Calculated properties

We ran DD-r²SCAN on Cu incorporated on the In sublattice in indium phosphide (overall spin moment 1 μB when the defect charge is -1, 0 μB when it is -2) and found that its transition level above valence band (-1/-2) is 0.75 eV and its transition level below conduction band (-1/-2) is 0.73 eV. When Sn incorporated on the Al sublattice in ordered Ga0.875Al0.125As (F-43m, no. 216) (ordered alloy) is calculated with DD-RSH-CAM + a hydrogenic model with r²SCAN's band mass (remark: spin-orbit coupling matters here, and is left out; this method missed its lab check), the transition level above valence band (+1/0) is 1.71 eV and the transition level below conduction band (+1/0) is 0.00 eV. We ran hybrid DFT (HSE06) on Mn on Zr's site in HfZrO4 (Cmmm) (remark: less sure for a partly filled d or f shell; the host's gap may be too narrow; this method missed its lab check) and found that its transition level above valence band (0/-1) is 1.88 eV, its transition level below conduction band (0/-1) is 3.48 eV, its transition level above valence band (-1/-2) is 2.70 eV and its transition level below conduction band (-1/-2) is 2.66 eV. When the Fe-Ge pair (Fe_Ga–Ge_Ga) in monoclinic gallium oxide (most stable geometry for each charge state) is calculated with hybrid DFT (HSE06) (remark: its two charges lie on unlike sites or axes; not checked against measurements), the transition level above valence band (+1/0) is 3.29 eV, the pressure coefficient of the transition level's height above the valence band (+1/0) is 18 meV/GPa and the pressure coefficient of the transition level's depth below the conduction band (+1/0) is 28 meV/GPa. When the N-O pair (N_C–O_C) in 4H-silicon carbide (P63mc, no. 186) (hexagonal and quasi-cubic C sites, net spin 1 μB at charge 0 and 0 μB at charge -1, metastable configuration at charge -1) is calculated with hybrid DFT (HSE06) (remark: one charge is never the lowest (negative U)), the transition level above valence band (0/-1) is 3.03 eV and the transition level below conduction band (0/-1) is 0.11 eV. We ran hybrid DFT (HSE06) on the Ge-Ge pair (Ge_Y–Ge_Y) in cubic yttrium oxide (most stable geometry for each charge state) (remark: its two charges lie on unlike sites or axes; not checked against measurements) and found that its transition level above valence band (+2/0) is 3.38 eV, its pressure coefficient of the transition level's height above the valence band (+2/0) is 46 meV/GPa and its pressure coefficient of the transition level's depth below the conduction band (+2/0) is -17 meV/GPa. When Au at an interstitial site in zinc-blende cadmium sulfide is calculated with r²SCAN with HSE06 band edges + a hydrogenic model with r²SCAN's band mass (remark: a lower state may be missing; spin-orbit coupling matters here, and is left out; less sure for a partly filled d or f shell), the transition level above valence band (+1/0) is 2.08 eV and the transition level below conduction band (+1/0) is 0.03 eV. When Ti incorporated on the Si sublattice in zircon (ZrSiO4) is calculated with DD-RSH-CAM (remark: less sure for a partly filled d or f shell; this method missed its lab check), the transition level above valence band (0/-1) is 6.06 eV and the transition level below conduction band (0/-1) is 1.93 eV. When Si on In's site next to a vacancy of In in CuAu-I ordered InGaAs2 (P-4m2) (an ordered alloy, in its lowest form at each charge) is calculated with hybrid DFT (HSE06) (remark: the spin is unsure; not checked against measurements), the transition level above valence band (0/-1) is 0.19 eV, the pressure coefficient of the transition level's height above the valence band (0/-1) is -39 meV/GPa and the pressure coefficient of the transition level's depth below the conduction band (0/-1) is 143 meV/GPa. We ran r²SCAN+rVV10 with HSE06 band edges on Cr at an interstitial site in rhombohedral bismuth selenide (remark: a lower state may be missing; spin-orbit coupling matters here, and is left out; less sure for a partly filled d or f shell; this method missed its lab check) and found that its transition level above valence band (+3/+2) is 0.38 eV, its transition level below conduction band (+3/+2) is 0.42 eV, its transition level above valence band (+2/+1) is 0.76 eV and its transition level below conduction band (+2/+1) is 0.05 eV. When Nb on Mo's site beside P on S's site in free-standing monolayer 2H-MoS2 is calculated with dielectric-dependent range-separated hybrid r²SCAN (remark: depends on the cell's size; such values missed their lab check), the transition level above valence band (+1/0) is 0.15 eV, the transition level below conduction band (+1/0) is 2.61 eV and the transition level relative to the vacuum level (+1/0) is -6.51 eV. We ran hybrid DFT (HSE06) on H incorporated on the S sublattice in zinc-blende ZnS (remark: the host's gap may be too narrow; this method missed its lab check) and found that its transition level above valence band (+1/-1) is 2.55 eV and its transition level below conduction band (+1/-1) is 0.82 eV. We ran hybrid DFT (HSE06) on In on Ga's site next to interstitial H in wurtzite GaN (P63mc) (in its lowest form at each charge) (remark: not checked against measurements) and found that its transition level above valence band (+1/-1) is 2.83 eV, its pressure coefficient of the transition level's height above the valence band (+1/-1) is 2 meV/GPa and its pressure coefficient of the transition level's depth below the conduction band (+1/-1) is 36 meV/GPa. When P at an interstitial site in ordered Mg0.5Zn0.5O (Pmc21, no. 26) (ordered alloy) is calculated with hybrid DFT (HSE06) (remark: a lower state may be missing; the host's gap may be too narrow; this method missed its lab check), the transition level above valence band (+3/+1) is 2.54 eV, the transition level below conduction band (+3/+1) is 1.33 eV, the transition level above valence band (+1/0) is 2.80 eV and the transition level below conduction band (+1/0) is 1.06 eV. When Si at an interstitial site in ordered In0.25Al0.75As (P-43m, no. 215) (ordered alloy) is calculated with hybrid DFT (HSE06) (remark: a lower state may be missing; this method missed its lab check), the transition level above valence band (+2/0) is 0.99 eV and the transition level below conduction band (+2/0) is 1.16 eV. We ran DFT (r2SCAN) on Mo incorporated on the Sn sublattice in tetragonal rutile tin dioxide (most stable geometry for each charge state) (remark: not checked against measurements) and found that its transition level above valence band (+2/+1) is 0.60 eV, its pressure coefficient of the transition level's height above the valence band (+2/+1) is 1 meV/GPa and its pressure coefficient of the transition level's depth below the conduction band (+2/+1) is 53 meV/GPa. We ran DD-r²SCAN on C on O's site next to interstitial H in α-Al2O3 (R-3c) (net spin 0 μB at charge +1 and 1 μB at charge 0) and found that its transition level above valence band (+1/0) is 3.41 eV and its transition level below conduction band (+1/0) is 6.74 eV. We ran hybrid DFT (HSE06) on the C-N pair (C_Ge–N_Ge) in germanium (most stable geometry for each charge state) and found that its transition level above valence band (-1/-2) is 0.46 eV, its pressure coefficient of the transition level's height above the valence band (-1/-2) is 156 meV/GPa and its pressure coefficient of the transition level's depth below the conduction band (-1/-2) is -104 meV/GPa. When the Sn-H pair (Sn_Hf–H_i) in monoclinic hafnium oxide (P21/c, no. 14) (overall spin moment 0 μB when the defect charge is +1, 1 μB when it is 0) is calculated with DD-r²SCAN (remark: one charge is never the lowest (negative U)), the transition level above valence band (+1/0) is 5.02 eV and the transition level below conduction band (+1/0) is 1.56 eV. We ran hybrid DFT (HSE06) on interstitial Co in hexagonal La2O3 (P-3m1) (remark: a lower state may be missing; less sure for a partly filled d or f shell; r2SCAN misplaces the host's 4f levels; a charge may not be stable; the host's gap may be too narrow; this method missed its lab check) and found that its transition level above valence band (+4/+3) is 0.47 eV, its transition level below conduction band (+4/+3) is 4.76 eV, its transition level above valence band (+3/+2) is 0.60 eV, its transition level below conduction band (+3/+2) is 4.63 eV, its transition level above valence band (+1/0) is 4.24 eV and its transition level below conduction band (+1/0) is 0.99 eV. When Cl incorporated on the O sublattice in cuprous oxide (Pn-3m, no. 224) (overall spin moment 0 μB when the defect charge is +1, 1 μB when it is 0) is calculated with DD-r²SCAN (remark: it has rearranged away from the named sites; one charge is never the lowest (negative U)), the transition level above valence band (+1/0) is 1.27 eV and the transition level below conduction band (+1/0) is 0.87 eV. We ran DFT (r2SCAN) on the Al-Mg pair (Al_C–Mg_C) in carbon (Fd-3m, no. 227) (most stable geometry for each charge state) and found that its transition level above valence band (+1/0) is 0.38 eV, its pressure coefficient of the transition level's height above the valence band (+1/0) is -3 meV/GPa and its pressure coefficient of the transition level's depth below the conduction band (+1/0) is 8 meV/GPa. We ran G0W0@r²SCAN + r²SCAN relaxation energies on Au on Sr's site in cubic SrTiO3 (Pm-3m) (remark: spin-orbit coupling matters here, and is left out; less sure for a partly filled d or f shell; the host's gap is unsure; not converged with the cell's size; not checked against measurements) and found that its transition level above valence band (+3/+2) is 0.25 eV. When Si at an interstitial site in ordered Mg0.75Cd0.25Te (P-43m, no. 215) (ordered alloy) is calculated with hybrid DFT (HSE06) (remark: a lower state may be missing; spin-orbit coupling matters here, and is left out; a charge may not be stable; the host's gap may be too narrow; this method missed its lab check), the transition level above valence band (-1/-2) is 2.68 eV and the transition level below conduction band (-1/-2) is 0.07 eV.